DFT results

| compound | symmetry | system | theory | remark | result |
|---|---|---|---|---|---|
| Al6Cu3Mn | P3m1 | (11-20) surface plane, 8.2 Å film | HSE | - | calculated band gap 0.00 eV |
| InLa3O3 | C2/m | neutral In-site vacancy (V_In), 28-atom cell | GGA-PBEsol | doubtful: it relaxed to a cell whose proportions differ from the given one's by over 8% | density of states within about 0.4 eV of the Fermi level 0.336 states/eV per atom |
| BaCo2Si2 | - | (101) film, about 11 Å thick (on the ordered crystal's own axes) | HSE | - | calculated band gap 0.00 eV |
| MnMo5Nb6 | Immm | (001) surface plane, 13.4 Å film | r²SCAN | - | surface energy 2.77 J/m2 |
| Hf2TaNbO8 | Cmm2 | - | GGA-PBEsol | - | formation energy -3.00 eV/atom |
| rhombohedral BiAlO3 | R3c | V substituting for Al, 25% V | GGA-PBEsol | - | net spin moment of the cell 2 μB; largest spin moment on one atom 1.513 μB |
| TiTaGe | I4/mmm | (001) surface, 21.2 Å film | LDA | - | work function 3.90 eV |
| Na5CuO2Te | P4/mmm | neutral Cu interstitial, 36-atom cell | DD-RSH-CAM | doubtful: the run may have ended in a false, metastable or unconverged electronic or spin state | calculated widest gap near the Fermi level 1.419 eV; calculated gap between filled and empty levels 1.419 eV; largest spin moment on one atom 0.461 μB |
| SeTeZr | P63mc | two-dimensional crystal, 2 layers | HSE06+D3(BJ) | - | electron affinity 4.83 eV |
| La3Si2N3O4 | I-4m2 | - | r²SCAN | - | lattice constant a 3.661 Å; lattice constant c 21.29 Å |
| Ca2ZnO3 | Immm | - | rigid-ion Morse (force field) | - | bulk modulus 128 GPa |
| C4NZr5 | Immm | - | r2SCAN+SOC | doubtful: it includes the strain energy of another functional's geometry | formation energy -1.29 eV/atom |
| CoFe4 | Fmmm | (010) surface plane, 4.0 Å film | GGA-PBEsol | - | density of states within about 0.2 eV of the Fermi level 1.076 states/eV per atom; largest spin moment on one atom 2.679 μB |
| Y2SbTe | P4/mmm | - | r²SCAN | - | density of states within about 0.2 eV of the Fermi level 0.366 states/eV per atom; mean Fermi velocity 7.351 10⁵ m/s |
| MnRh3Sc2 | P-3m1 | - | PET-OMat-S (machine-learned potential) | - | elastic constant C44 60.94 GPa; Poisson's ratio (Hill average) 0.295; longitudinal speed of sound in a polycrystal 5.279 km/s; transverse speed of sound in a polycrystal 2.846 km/s; elastic Debye temperature 376.1 K |
| SnGeSi2O8 | P1 | - | PBE0@PBE | - | calculated band gap 5.98 eV |
| HfSSe9Sn4 | - | Se-site P (P_Se) (site 2 of 9) in a sheet, 1 in 18 | HSE | doubtful: it includes the strain energy of another functional's geometry | substitution energy 2.58 eV |
| Ti5FeN6 | C2/m | - | GGA-PBEsol | not the ground state | density of states within about 0.4 eV of the Fermi level 0.424 states/eV per atom; spin polarisation near the Fermi level -5.25 %; shear modulus (Hill average) 177.9 GPa; Young's modulus (Hill average) 442.0 GPa; largest spin moment on one atom 3.010 μB; Poisson's ratio (Hill average) 0.242 |
| MnAl | Pmma | (100) surface, 8.5 Å film | GGA-PBEsol | - | mean distance to the nearest neighbour 2.563 Å; distance between the film's outermost nuclei 6.668 Å; shortest distance between two atoms 2.551 Å |
| KNb2O9Rb2Ta | P3m1 | - | GGA-PBEsol | - | shear modulus (Hill average) 35.28 GPa; Young's modulus (Hill average) 96.75 GPa; elastic constant C11 235.3 GPa; elastic constant C12 90.20 GPa; elastic constant C13 59.55 GPa; elastic constant C33 238.1 GPa |
| Ag8LaZn4 | C2/m | neutral Ag self-interstitial (Ag_i), 26-atom cell, from the pure elements | r2SCAN+D3(BJ)+SOC | doubtful: it includes the strain energy of another functional's geometry | formation energy 1.64 eV |
| AlFe2 | I41/amd | - | MEAM (force field) | - | volume 12.6 Å³/atom |
| AlIn6Sb7 | Imm2 | neutral In-site vacancy (V_In) (site 2 of 3), 28-atom cell | TM | doubtful | net spin moment of the cell 0.049 μB; largest spin moment on one atom 0.008 μB |
| Sr4SnPbS6 | C2 | - | r²SCAN | - | hole mass (harmonic mean over directions) 1.201 m_e; median energy of the optical transitions 4.896 eV; energy of mixing from Sr2SnS3 and Sr2PbS3 in the C2/c structure 0.193 meV/atom |